First-principles data

crystal & space group & case & theory & remark & result \\
\hline
adsorbate-free Cu (111) facet & - & C atom (in CH3; bonded to 3 H, and to 3 Cu of the surface) of reacted CdMe2 (split into CH3Cd (on Cu) and CH3 (on Cu)), 1.14 nm⁻² coverage & RPBE ΔSCF on r2SCAN+rVV10 geometries & not checked against measurements; other products may be lower & core-level C 1s binding-energy shift (relative to C bonded to 3 H and Cd in gaseous CdMe2, after adding the adsorbate-free surface's work function) -1.04 eV \\
amorphous InGaZnO4 with 6.9 OH per nm² & - & C atom (in C2H6AlO; bonded to 2 H, C and Al) of the adsorbed product of the step O-AlEt2* + H2O → O-AlEt(OH)* + C2H6 (earlier: AlEt3 monomer binds at O-H and loses Et as C2H6), coverage 0.86 per nm² & HSE06 ΔSCF on r2SCAN+rVV10 geometries & not checked against measurements; one small patch, and a learned potential made the glass; the surface is metastable, as it has a lower form; the product may have lower forms & core-level C 1s binding-energy shift (relative to C bonded to 2 H, C and Al in gaseous AlEt3) -1.51 eV \\
p(2×1)-O/Mo(110) (0.5 ML, threefold hollow) & - & C atom (in C4H10N; bonded to 3 H and C; C-C 1.51 Å) of reacted Hf(NEt2)4 (split into C12H30HfN3 (on O) and C4H10N (on Mo)), 0.55 nm⁻² coverage & r2SCAN ΔSCF on r2SCAN+rVV10 geometries & not checked against measurements; other products may be lower & core-level C 1s binding-energy shift (relative to C bonded to 3 H and C in gaseous Hf(NEt2)4, after adding the adsorbate-free surface's work function) -0.42 eV; initial-state part of the C 1s shift (relative to C bonded to 3 H and C in gaseous Hf(NEt2)4, after adding the adsorbate-free surface's work function) 1.85 eV; final-state (screening) part of the C 1s shift (relative to C bonded to 3 H and C in gaseous Hf(NEt2)4, after adding the adsorbate-free surface's work function) -2.27 eV \\
gaseous trimethylamine (NMe3) & - & C atom (bonded to 3 H and N; one of 3 alike), isolated molecule & CCSD(T) with a fixed core hole on r2SCAN+rVV10 geometries & - & core-level C 1s binding-energy shift (relative to C bonded to 4 H in gaseous CH4) 0.47 eV \\
4H-SiC & P63mc & interstitial Ir, 4H polytype, charge +1, atom: C with 2 Si at 1.77 to 1.85 Å and 1 Ir at 1.83 Å, 1.8 Å from the defect & HSE06 ΔSCF on r2SCAN geometries & such values missed their lab check & core-level C 1s binding-energy shift (relative to the same site in the perfect crystal) 0.75 eV; core-level C 1s binding-energy shift (relative to the mean over C's sites in the perfect crystal) 0.73 eV \\
Si(100)-(2×1), with one H on each dimer atom & - & C atom (in C7H9Mn; bonded to H, 2 C and Mn; one of 4 alike) of the adsorbed product of the step Si-H* + Mn(EtCp)2 → Si-Mn(EtCp)* + EtCpH, coverage 0.85 per nm² & PBEsol ΔSCF on r2SCAN+rVV10 geometries & not checked against measurements; the free molecule's spin state is unsure; the product may have lower forms & core-level C 1s binding-energy shift (relative to C bonded to 4 H in gaseous CH4) -1.33 eV \\
adsorbate-free Rh (111) facet & - & C atom (bonded to 3 H and C; one of 2 alike) of intact adsorbed HNEt2, 1.01 nm⁻² coverage & RPBE ΔSCF on r2SCAN+rVV10 geometries & not checked against measurements & core-level C 1s binding-energy shift (relative to C bonded to 3 H and C in gaseous HNEt2, after adding the adsorbate-free surface's work function) -0.86 eV \\
hydroxyl-covered monoclinic HfO₂(1̄11) with OH densities of 2.3 nm⁻² (terminal) and 2.3 nm⁻² (bridging) & - & C atom (in C16H41HfN4; bonded to 2 H, N and C; C-N 1.48 Å, C-C 1.52 Å; one of 3 alike) of reacted Hf(NEt2)4 (turned into C16H41HfN4 (with H from the slab, on O)), 0.57 nm⁻² coverage & r2SCAN ΔSCF on r2SCAN+rVV10 geometries & not checked against measurements; other products may be lower & core-level C 1s binding-energy shift (relative to C bonded to 2 H, N and C in gaseous Hf(NEt2)4, a mean over 8 such atoms) -0.07 eV; initial-state part of the C 1s shift (relative to C bonded to 2 H, N and C in gaseous Hf(NEt2)4, a mean over 8 such atoms) 0.86 eV; final-state (screening) part of the C 1s shift (relative to C bonded to 2 H, N and C in gaseous Hf(NEt2)4, a mean over 8 such atoms) -0.93 eV \\
hydroxyl-covered wurtzite-type ZnO(0001) bearing 5.6 bridge-bonded OH groups per square nanometer & - & C atom (in C2H6InO; bonded to 2 H, C and In) of the adsorbed product of the step O-InEt2* + H2O → O-InEt(OH)* + C2H6 (earlier: InEt3 binds at O-H and loses Et as C2H6), 0.92 nm⁻² coverage & HSE06 ΔSCF on r2SCAN+rVV10 geometries & not checked against measurements; the slab has an unscreened polarization field; the product may have lower forms & core-level C 1s binding-energy shift (relative to C bonded to 2 H, C and In in gaseous InEt3) -1.48 eV \\
(0001) surface of β-Si₃N₄ with 6.0 F/nm² and 6.0 NH/nm² & - & C atom (in C2H6N; bonded to 3 H and N; one of 2 alike) of reacted Zr(NMe2)4 (split into C6H18FN3Zr (with F from the slab, with no bond to the surface) and C2H6N (on Si)), 0.67 nm⁻² coverage & PBEsol ΔSCF on r2SCAN+rVV10 geometries & not checked against measurements; other products may be lower & core-level C 1s binding-energy shift (relative to C bonded to 3 H and N in gaseous Zr(NMe2)4, a mean over 8 such atoms) -0.12 eV \\
hydroxylated hexagonal La2O3(0001), with 10.0 OH per nm² & - & C atom (in CH3AlCl; bonded to 3 H and Al) of the adsorbed product of the step O-H* + AlMe2Cl → O-AlMeCl* + CH4, coverage 0.83 per nm² & HSE06 ΔSCF on r2SCAN+rVV10 geometries & not checked against measurements; one of several forms of this termination; the surface is metastable, as it has a lower form; the product may have lower forms; a little less sure, as it converged slowly & core-level C 1s binding-energy shift (relative to C bonded to 3 H and Al in gaseous AlMe2Cl) -2.35 eV \\
hydroxylated bixbyite In2O3(111), with 3.4 bridging OH per nm² & - & C atom (in C9H21O3Ti; bonded to H, O and 2 C; one of 3 alike) of the adsorbed product of the step O-H* + Ti(OiPr)4 → O-Ti(OiPr)3* + iPrOH, coverage 0.56 per nm² & PBEsol ΔSCF on r2SCAN+rVV10 geometries & not checked against measurements; the product may have lower forms & core-level C 1s binding-energy shift (relative to C bonded to H, O and 2 C in gaseous Ti(OiPr)4) -1.00 eV \\